According to PBE, ThRu2Si2 (space group I4/mmm) has a magnetic moment of 0.0 μB per atom. According to r2SCAN, AgVP2S6 (space group P2/c) has a magnetic moment of 0.0 μB per atom. At the r²SCAN+U level, Cs3Co4O8 (space group P-4) shows a magnetic moment of 0.1 μB per atom. According to r²SCAN+rVV10, MgCoSe2 (space group R3m) has a magnetic moment of 0.0 μB per atom. At the r2SCAN level, Ba2TaWO6 (space group Fm-3m) shows a magnetic moment of 0.0 μB per atom. At the r²SCAN+rVV10 level, InI (space group P4/nmm) shows a magnetic moment of 0.0 μB per atom. According to r²SCAN+rVV10, BiInS2 (space group P21/m) has a magnetic moment of 0.0 μB per atom. At the r2SCAN level, K2AgSb (space group Cmcm) shows a magnetic moment of 0.0 μB per atom. According to r2SCAN, BaPtSn2Sb (space group I4mm) has a magnetic moment of 0.0 μB per atom. At the r2SCAN level, GdNiP (space group P-6m2) shows a magnetic moment of 2.4 μB per atom. At the r2SCAN level, Sr2LaCu6 (space group P6/mmm) shows a magnetic moment of 0.0 μB per atom. At the PBE level, Cs3Ac2Br9 (space group P321) shows a magnetic moment of 0.0 μB per atom. According to r²SCAN+rVV10, BaGa3Te4 (space group R-3m) has a magnetic moment of 0.0 μB per atom. At the rev-vdW-DF2 level, Th2N2Te (space group I4/mmm) shows a magnetic moment of 0.0 μB per atom. At the rev-vdW-DF2 level, Tl2CN2 (space group C2/m) shows a magnetic moment of 0.0 μB per atom. According to r2SCAN, Eu4IrPt3 (space group Pmm2) has a magnetic moment of 3.4 μB per atom. According to r²SCAN+U, RbFe(O2)(S2O6) (space group P2/m) has a magnetic moment of 0.0 μB per atom. According to r²SCAN+U, TaVO5 (space group Pnma) has a magnetic moment of 0.0 μB per atom. At the r2SCAN level, MnTcSb2O6 (space group R3) (remark: the magnetic order is undecided) shows a magnetic moment of 0.2 μB per atom. At the r2SCAN level, K3OsTa2O9 (space group P-3m1) shows a magnetic moment of 0.0 μB per atom. At the r2SCAN level, Mn4Ir7Ge6 (space group Im-3m) (remark: the magnetic order is undecided) shows a magnetic moment of 1.1 μB per atom. At the r²SCAN+rVV10 level, ZnAlSbTe (space group Pmn21) shows a magnetic moment of 0.0 μB per atom. At the r2SCAN level, CrTiTe2 (space group P-3m1) shows a magnetic moment of 0.0 μB per atom. According to r2SCAN, KCuCr2Se4 (space group C2) (remark: the magnetic order is undecided) has a magnetic moment of 0.8 μB per atom. According to r²SCAN+rVV10, LiHg2InTe4 (space group I-42m) has a magnetic moment of 0.0 μB per atom. According to r²SCAN+U, NaV2F6 (space group Pc) (remark: the magnetic order is undecided) has a magnetic moment of 0.6 μB per atom. At the r2SCAN level, K4ThO4 (space group C2/m) shows a magnetic moment of 0.0 μB per atom. At the HSE06 level, LaB3O6 (space group P21) shows a magnetic moment of 0.0 μB per atom. At the PBE level, NaVReO6 (space group F-43m) shows a magnetic moment of 0.0 μB per atom. According to r2SCAN, TlFeO2 (space group R-3c) has a magnetic moment of 0.0 μB per atom. At the PBE level, YAuSn (space group P63mc) shows a magnetic moment of 0.0 μB per atom. According to r²SCAN+rVV10, Cs2BeCrCl6 (space group P-1) has a magnetic moment of 0.0 μB per atom.